WC gives UPt2 (space group Cmcm) a calculated electronic band gap of 0.00 eV. In experiments on UPt2 (phase not stated), the band gap is 0 eV (a metal, no gap). GGA-PBEsol gives tetragonal In3P2As (space group P-4m2) (P-4m2 ordered phase, 22% dissimilar pairs) a calculated electronic band gap of 0.23 eV. SOGGA predicts that Sr2CuNiO3Se (space group P4/nmm) has a calculated electronic band gap of 0.00 eV. LAK gives TlIBr6 (space group P-1) (on the lattice of KIBr6) a calculated electronic band gap of 2.03 eV. r²SCAN+SOC gives tetragonal Sr2Pd4As3Sb (space group P-4m2) a calculated electronic band gap of 0.00 eV. HSE06+D3 predicts that 1T-HfS2 (space group P-3m1) has a calculated electronic band gap of 1.97 eV. In the lab, HfS2 (P-3m1) shows a band gap of 1.9 eV. r²SCAN+D3(BJ) gives tetragonal Ba4Hf3Se10 (space group I4/mmm) a calculated electronic band gap of 0.58 eV. HSE predicts that Heusler NbRu2Al (remark: doubtful) has a calculated electronic band gap of 0.22 eV. HSE gives orthorhombic HfPd6Al (space group Cmmm) (Cmmm ordering) a calculated electronic band gap of 0.00 eV. GGA-PBEsol gives NdNi4Cu (space group Cmmm) (+0.75% biaxial strain in the (001) plane) a calculated electronic band gap of 0.00 eV. r²SCAN predicts that K2CdSiTe4 (space group Fmm2) (+1.5% biaxial strain in the (010) plane) has a calculated electronic band gap of 0.96 eV. GGA-PBEsol predicts that Ni3AgCu2Al2 (space group R3m) has a calculated electronic band gap of 0.00 eV. HSE gives orthorhombic Cu2MgCl4 (space group Aem2) a calculated electronic band gap of 2.91 eV. HSE gives rhombohedral K4CdCl6 (space group R-3c) (-1.5% (0001) biaxial strain) a calculated electronic band gap of 5.44 eV. r²SCAN+D3(BJ) predicts that Nb2MoWS6Se2 (space group P1) has a calculated electronic band gap of 0.00 eV. PBEsol+SOC predicts that hexagonal SrAu3Ni2 (space group P6/mmm) has a calculated electronic band gap of 0.00 eV.